At the optB88-vdW//r2SCAN+rVV10 level, the reaction WF6 → WF5* + F* at a full inhibitor layer of acetic acid (bound by AcOH → C2H3O2* + ½ H2; 5.6 per nm²) on bare TiN(100) surface (1.78 nm² cell) (remark: not checked against measurements; from a constrained structure, not a true saddle; its electronic state is in doubt; other bonds change too; the adsorbed precursor is ionized, so this holds only at about one per cell; the inhibitors move aside, over an unknown barrier) shows an activation energy E_a referenced to the adsorbed state of 0.91 eV.
At the HSE06-D3(BJ)//r2SCAN+rVV10 level, the etch step (*Si)SiH(OH)2 + HCl(g) → *SiH + SiHCl(OH)2(g) (HCl breaking the last Si-Si back bond) on Si(111), with one H on each top Si atom (1.15 nm² cell) (remark: r2SCAN+rVV10 missed its lab check on barriers) shows a forward barrier from the adsorbed state of 1.35 eV, a saddle-point energy relative to the separated-reactant asymptote of 1.03 eV and a ΔE‡_rev (adsorbed products → TS) of 2.01 eV.
At the HSE06-D3(BJ)//r2SCAN+rVV10 level, the reaction SiH2Cl* → SiHCl* + H* (decomposition of an adsorbed fragment; the group's H moves to a surface Si atom that is three or more bonds from its site, and its Si atom bonds to a surface Si atom that is two bonds from its site) at the two atoms of one dimer (Si-SiH2Cl and Si-Cl) on otherwise clean Si(001)-(2×1) with one subsurface Ge atom directly below the reaction site (2.36 nm² cell) (remark: r2SCAN+rVV10 missed its lab check on barriers; a bare dimer is flat rather than buckled in some state; a lower path may exist; a spin crossing wasn't calculated; its electronic state is in doubt) shows an E_act of 1.06 eV and a reverse activation barrier E_a(rev) of 1.65 eV.
At the ωB97M-V//r2SCAN+rVV10 with a CCSD(T) cluster correction level, the reaction O-SiH2(NHtBu)* + H2O + H2O → O-SiH2(OH)* + tBuNH2 + H2O (co-reactant's ligand exchange; following O-H* + SiH2(NHtBu)2 → O-SiH2(NHtBu)* + tBuNH2; the grafted Si is bonded to one O of the surface) on α-cristobalite SiO2(101) with 4.9 single Si-OH groups per nm² (1.63 nm² cell) (remark: r2SCAN+rVV10 missed its lab check on barriers; a higher saddle may lie on the way; a lower path may exist) shows an E_a (relative to the adsorbed state) of 0.98 eV, a ΔE_TS with reactants at infinite separation as reference of -0.14 eV, a ΔE‡_rev (adsorbed products) of 1.09 eV and an energetic span δE, max(E_j − E_i) with state j after state i, desorption included of 1.13 eV.
At the optB88-vdW//r2SCAN+rVV10 level, the reaction Ru(EtCp)* + H2 → RuH(EtCp)* + H* (with that H on an atom that held the fragment) on amorphous HfO2 surface with 6.7 OH groups per nm² after bis(ethylcyclopentadienyl)ruthenium reacts with O-H* to form O-Ru(EtCp)* and release ethylcyclopentadiene (1.19 nm² cell) (remark: not checked against measurements; one patch of a glass that a learned potential made; the adsorbed molecule has a nearly broken bond; the reference surface relaxed to a lower form) shows an activation energy E_a referenced to the adsorbed state of 0.77 eV.
According to HSE06-D3(BJ)//r2SCAN+rVV10, the reaction MoCl5 → MoCl4* + Cl* on native cobalt oxide, modelled as wurtzite CoO(0001) with 5.7 bridging OH/nm² (1.40 nm² cell) (remark: r2SCAN+rVV10 missed its lab check on barriers; a higher saddle may lie on the way; a lower path may exist; includes a rearrangement of the surface; other bonds change too) has an activation energy E_a referenced to the adsorbed state of 0.44 eV.
At the r2SCAN+rVV10 level, the reaction O-H* + HfCpCl3 → O-Hf(C5H5)Cl2* + HCl (HfCpCl3 = trichloro(cyclopentadienyl)hafnium) on amorphous Al2O3 with 7.2×10¹⁴ OH/cm² (1.11 nm² cell) (remark: this method missed its lab check on barriers; a higher saddle may lie on the way; a lower path may exist; includes a surface proton's move; one patch of a glass that a learned potential made; other bonds change too; the slab has a lower form) shows an activation energy E_a referenced to the adsorbed state of 0.95 eV.
At the ωB97M-V//r2SCAN+rVV10 with a CCSD(T) cluster correction level, the reaction SiH4(g) + H* → SiH3* + H2(g) (exchange with a surface group; the molecule's Si atom gives one of its own H atoms to the leaving group, and takes the surface's) at a surface Si atom at a step's edge on H-terminated 4H-SiC(000-1) with bilayer steps (2.62 nm² cell) (remark: not checked against measurements) shows an E_a (relative to the adsorbed state) of 2.54 eV, a ΔE_TS with reactants at infinite separation as reference of 2.29 eV, a ΔE‡_rev (adsorbed products) of 2.10 eV and an energetic span δE, max(E_j − E_i) with state j after state i, desorption included of 2.54 eV.